First-principles data

Within r2SCAN molecular dynamics, a primary As recoil in gallium arsenide GaAs in F-43m (24.8 eV PKA bonded to 4 Ga, 144-atom supercell, 0 K, recoil along [-0.08 -1 -0.75], 33° from the direction to a bonded neighbor, impact parameter 0.6 Å relative to the As atom 4.0 Å ahead, single trajectory) is found to have a distance of the struck atom from its site (at 59.69 fs) of 3.10 Å, a distance of the struck atom from its site (at 89.91 fs) of 3.63 Å, a distance of the struck atom from its site (at 136.77 fs) of 4.32 Å, a distance of the struck atom from its site (at 200.53 fs) of 5.19 Å, a distance of the struck atom from its site (at 301.92 fs) of 5.74 Å and a distance of the struck atom from its site (at 452.62 fs) of 5.22 Å.
Within r2SCAN molecular dynamics, a recoiling O atom in MgO in Fm-3m (bonded to 6 Mg, 184-atom cell at 0 K, kicked about 3° off [211], 33° from pointing at a bonded neighbour, on a line that passes 1.1 Å from the Mg atom 1.8 Å ahead, one trajectory after a recoil of 74 eV) (remark: the pseudopotentials are a few % off in the closest collision) is found to have a distance of the struck atom from its site (at 28.02 fs) of 4.30 Å, a distance of the struck atom from its site (at 41.25 fs) of 4.97 Å, a distance of the struck atom from its site (at 63.28 fs) of 5.54 Å, a distance of the struck atom from its site (at 94.7 fs) of 5.31 Å, a distance of the struck atom from its site (at 140.41 fs) of 5.28 Å and a distance of the struck atom from its site (at 208.88 fs) of 4.78 Å.
A primary Ge recoil in Ge1 Si1 in F-43m (4-fold coordinated by Si, 144 atoms in the cell, 0 K, knock-on direction ≈3° from [-1-1-1] and 3° from an outward bond vector, Si atom 2.4 Å ahead and 0.1 Å off that line, one run with recoil energy 11.9 eV) was studied in r2SCAN molecular dynamics, where its distance of the struck atom from its site (at 7.07 fs) equals 0.39 Å, its distance of the struck atom from its site (at 9.2 fs) equals 0.50 Å, its distance of the struck atom from its site (at 13.92 fs) equals 0.71 Å, its distance of the struck atom from its site (at 19.23 fs) equals 0.89 Å, its distance of the struck atom from its site (at 26.51 fs) equals 1.04 Å and its distance of the struck atom from its site (at 40.28 fs) equals 1.21 Å.
A primary O recoil in aluminum oxide Al2O3 (corundum phase, site bonded to 4 aluminum atoms, 190-atom box at 0 K, one simulation with 24.8 eV transferred to the atom, knock-on in the [-0.2 -0.8 1 -0.17] direction, 61° from head-on with a bonded neighbor, initial line of flight missing the aluminum atom 3.1 Å ahead by 0.9 Å) was studied in r2SCAN molecular dynamics, where its distance of the struck atom from its site (at 2.62 fs) equals 0.45 Å, its distance of the struck atom from its site (at 3.97 fs) equals 0.67 Å, its distance of the struck atom from its site (at 6.12 fs) equals 1.00 Å, its distance of the struck atom from its site (at 8.5 fs) equals 1.33 Å, its distance of the struck atom from its site (at 12.48 fs) equals 1.76 Å and its distance of the struck atom from its site (at 18.43 fs) equals 2.15 Å.
Within r2SCAN molecular dynamics, a primary C recoil in C in Fd-3m (single 56.3 eV recoil along [-1 -0.48 0.9] in a 184-atom cell at 0 K, 4-fold C coordination, launched 16° from the vector to a bonded neighbour, initial line of flight passing 0.4 Å from the C atom 1.5 Å ahead) is found to have a distance of the struck atom from its site (at 270.8 fs) of 1.95 Å.
A primary Al recoil in aluminum nitride AlN in P6_3mc (WZ, PKA coordinated by 4 N, 192 atoms, 0 K, [-0.51 0.89 -0.38 -1] recoil, 42° to a PKA→bonded neighbor vector, impact parameter b = 0.5 Å for N 4.3 Å downrange, single run, E_PKA = 51.4 eV) was studied in r2SCAN molecular dynamics, where its distance of the struck atom from its site (at 3.52 fs) equals 0.67 Å, its distance of the struck atom from its site (at 4.72 fs) equals 0.88 Å, its distance of the struck atom from its site (at 7.21 fs) equals 1.30 Å, its distance of the struck atom from its site (at 10.57 fs) equals 1.82 Å, its distance of the struck atom from its site (at 15.88 fs) equals 2.53 Å and its distance of the struck atom from its site (at 23.79 fs) equals 3.40 Å.
A primary N recoil in N4 Si3 (β-Si3N4 structure, on a threefold axis, bonded to 3 Si, 182-atom cell at 0 K, kicked along [-0.73 0.22 0.51 1], 40° from pointing at a bonded neighbour, on a line that passes 0.4 Å from the Si atom 4.3 Å ahead, one trajectory after a recoil of 15.7 eV) was studied in r2SCAN molecular dynamics, where its distance of the struck atom from its site (at 25.98 fs) equals 1.83 Å, its distance of the struck atom from its site (at 40.13 fs) equals 2.00 Å, its distance of the struck atom from its site (at 59.14 fs) equals 2.18 Å, its distance of the struck atom from its site (at 88.28 fs) equals 1.87 Å, its distance of the struck atom from its site (at 129.88 fs) equals 1.51 Å and its distance of the struck atom from its site (at 196.11 fs) equals 1.23 Å.
Within r2SCAN molecular dynamics, a primary Si recoil in Si in Fd-3m (single 17.2 eV recoil along [1 -0.62 0.12] in a 144-atom cell at 0 K, 4-fold Si coordination, launched 43° from the vector to a bonded neighbour, initial line of flight passing 1.0 Å from the Si atom 3.7 Å ahead) is found to have a distance of the struck atom from its site (at 4.17 fs) of 0.45 Å, a distance of the struck atom from its site (at 5.25 fs) of 0.56 Å, a distance of the struck atom from its site (at 7.48 fs) of 0.78 Å, a distance of the struck atom from its site (at 11.07 fs) of 1.11 Å, a distance of the struck atom from its site (at 16.28 fs) of 1.55 Å and a distance of the struck atom from its site (at 24.68 fs) of 2.19 Å.
Within r2SCAN molecular dynamics, a primary C recoil in C1 Si1 in F-43m (22.6 eV PKA bonded to 4 Si, 184-atom supercell, 0 K, recoil along [1 0.08 0.09], 55° from the direction to a bonded neighbor, impact parameter 0.5 Å relative to the C atom 4.3 Å ahead, single trajectory) is found to have a distance of the struck atom from its site (at 2.36 fs) of 0.44 Å, a distance of the struck atom from its site (at 3.55 fs) of 0.65 Å, a distance of the struck atom from its site (at 4.78 fs) of 0.85 Å, a distance of the struck atom from its site (at 7.47 fs) of 1.25 Å, a distance of the struck atom from its site (at 10.56 fs) of 1.66 Å and a distance of the struck atom from its site (at 16.66 fs) of 2.37 Å.
Within r2SCAN molecular dynamics, a primary O recoil in hafnium oxide HfO2 (monoclinic baddeleyite structure, axes a < b < c, β = 99°, bonded to 4 Hf, 192-atom cell at 0 K, kicked about 3° off the line of one of its bonds, towards that neighbour, 3° from pointing at a bonded neighbour, 53° from the c axis, on a line that passes 0.1 Å from the Hf atom 2.1 Å ahead, one trajectory after a recoil of 35.7 eV) (remark: the pseudopotentials are a few % off in the closest collision) is found to have a distance of the struck atom from its site (at 312.71 fs) of 3.93 Å and a distance of the struck atom from its site (at 470.2 fs) of 4.35 Å.
A primary O recoil in N2 O1 Si2 (sinoite structure, c < b < a, PKA bonded to 2 Si, 200-atom supercell, 0 K, recoil direction about 3° from [0-10] and 100° from the direction to a bonded neighbor, single trajectory, PKA energy 13.1 eV) was studied in r2SCAN molecular dynamics, where its distance of the struck atom from its site (at 2.68 fs) equals 0.34 Å, its distance of the struck atom from its site (at 4.48 fs) equals 0.55 Å, its distance of the struck atom from its site (at 6.29 fs) equals 0.76 Å, its distance of the struck atom from its site (at 8.17 fs) equals 0.97 Å, its distance of the struck atom from its site (at 12.26 fs) equals 1.36 Å and its distance of the struck atom from its site (at 18.45 fs) equals 1.82 Å.
Within r2SCAN molecular dynamics, a recoiling O atom in SiO2 (α-quartz structure, bonded to 2 Si, 180-atom cell at 0 K, kicked along [0.45 0.55 -1 -0.62], 48° from pointing at a bonded neighbour, on a line that passes 0.6 Å from the O atom 4.5 Å ahead, one trajectory after a recoil of 22.6 eV) is found to have a distance of the struck atom from its site (at 2.73 fs) of 0.44 Å, a distance of the struck atom from its site (at 4.1 fs) of 0.65 Å, a distance of the struck atom from its site (at 5.53 fs) of 0.85 Å, a distance of the struck atom from its site (at 8.62 fs) of 1.25 Å, a distance of the struck atom from its site (at 12.84 fs) of 1.73 Å and a distance of the struck atom from its site (at 18.86 fs) of 2.27 Å.